Computed values

compound; space group; theory; result; experiment
CaB2O4; P21; r²SCAN; "mass per unit volume 3.32 g/cm^3; E_hull (compound itself excluded from the hull) 43 meV/atom; cohesive energy 6.58 eV atom⁻¹"; CaB2O4 (calciborite, Pccn): density 2.89 g/cm³ (calculated from X-ray cell)
LaPdSi3; No. 107; r²SCAN; "mass per unit volume 5.95 g/cm^3; E_hull (compound itself excluded from the hull) 5 meV/atom; cohesive energy 5.13 eV atom⁻¹; DOS(EF) 0.25 per eV per atom"; -
InGaSe5; No. 9; r²SCAN; "mass per unit volume 4.88 g/cm^3; E_hull (compound itself excluded from the hull) 37 meV/atom; cohesive energy 3.02 eV atom⁻¹"; -
WReB; Ima2; r²SCAN; "mass per unit volume 17.77 g/cm^3; E_hull (compound itself excluded from the hull) 29 meV/atom; cohesive energy 7.50 eV atom⁻¹; DOS(EF) 0.48 per eV per atom"; -
InSi2P; No. 29; r2SCAN+rVV10; "mass per unit volume 3.74 g/cm^3; cohesive energy 4.09 eV atom⁻¹"; -
Hf3O2S4; Pnnm; r2SCAN+rVV10; "mass per unit volume 7.24 g/cm^3; E_hull (compound itself excluded from the hull) 91 meV/atom; cohesive energy 6.64 eV atom⁻¹"; -
NaB12; No. 121; r²SCAN; "mass per unit volume 2.47 g/cm^3; cohesive energy 5.75 eV atom⁻¹; DOS(EF) 0.238 per eV per atom"; -
Be3Sc2Th3O12; Ia-3d; r²SCAN; "mass per unit volume 7.15 g/cm^3; E_hull (compound itself excluded from the hull) 160 meV/atom; cohesive energy 7.15 eV atom⁻¹"; -
α-NdB3O6; -; r²SCAN; "mass per unit volume 4.46 g/cm^3; E_hull (compound itself excluded from the hull) -14 meV/atom"; -
Fe11Co5; No. 123; r²SCAN; "mass per unit volume 8.25 g/cm^3; E_hull (compound itself excluded from the hull) 4 meV/atom; cohesive energy 4.84 eV atom⁻¹; DOS(EF) 0.39 per eV per atom"; -
ScMnFeAl; No. 216; r²SCAN; "mass per unit volume 5.14 g/cm^3; E_hull (compound itself excluded from the hull) 151 meV/atom; cohesive energy 4.04 eV atom⁻¹; DOS(EF) 0.05 per eV per atom"; -
KCu2Se2; No. 139; r2SCAN+rVV10; "mass per unit volume 5.15 g/cm^3; E_hull (compound itself excluded from the hull) -28 meV/atom; cohesive energy 3.56 eV atom⁻¹; DOS(EF) 0.50 per eV per atom"; -
K2CuZnSb2; No. 187; r2SCAN+rVV10; "mass per unit volume 4.21 g/cm^3; E_hull (compound itself excluded from the hull) 81 meV/atom; cohesive energy 2.57 eV atom⁻¹; DOS(EF) 0.48 per eV per atom"; -
Rb2PdGe2Cl12; No. 12; r2SCAN+rVV10; "mass per unit volume 2.83 g/cm^3; cohesive energy 3.09 eV atom⁻¹"; -
Zr3C2Cl2; No. 164; r²SCAN; "mass per unit volume 5.06 g/cm^3; E_hull (compound itself excluded from the hull) 15 meV/atom; cohesive energy 6.50 eV atom⁻¹; DOS(EF) 0.21 per eV per atom"; -
GeBrCl; No. 160; r²SCAN; "mass per unit volume 3.61 g/cm^3; E_hull (compound itself excluded from the hull) 75 meV/atom; cohesive energy 2.85 eV atom⁻¹"; -
Li2CaAg4; I4/mmm; r²SCAN; "mass per unit volume 6.01 g/cm^3; E_hull (compound itself excluded from the hull) 9 meV/atom; cohesive energy 2.60 eV atom⁻¹; DOS(EF) 0.34 per eV per atom"; -
BaWO4; P21/c; r²SCAN; "mass per unit volume 7.18 g/cm^3; E_hull (compound itself excluded from the hull) 35 meV/atom; cohesive energy 6.40 eV atom⁻¹"; BaWO4 (tetragonal, I41/a): density 6.4 g/cm³
MgPdAs; No. 139; r²SCAN; "mass per unit volume 6.04 g/cm^3; E_hull (compound itself excluded from the hull) 249 meV/atom; cohesive energy 3.28 eV atom⁻¹; DOS(EF) 0.21 per eV per atom"; -
Ti3Zn4Al5; No. 47; r²SCAN; "mass per unit volume 5.00 g/cm^3; E_hull (compound itself excluded from the hull) -2 meV/atom; cohesive energy 3.57 eV atom⁻¹; DOS(EF) 0.34 per eV per atom"; -
InGe2S; No. 164; r2SCAN+rVV10; "mass per unit volume 4.92 g/cm^3; E_hull (compound itself excluded from the hull) 17 meV/atom; cohesive energy 3.80 eV atom⁻¹"; -
YCu3Be2; No. 191; r²SCAN; "mass per unit volume 6.21 g/cm^3; E_hull (compound itself excluded from the hull) 15 meV/atom; cohesive energy 4.09 eV atom⁻¹; DOS(EF) 0.48 per eV per atom"; -
GaIrSe3; No. 160; r2SCAN+rVV10; "mass per unit volume 7.48 g/cm^3; cohesive energy 4.25 eV atom⁻¹"; -
AuSn3; No. 204; r²SCAN; "mass per unit volume 8.24 g/cm^3; cohesive energy 3.32 eV atom⁻¹; DOS(EF) 0.468 per eV per atom"; -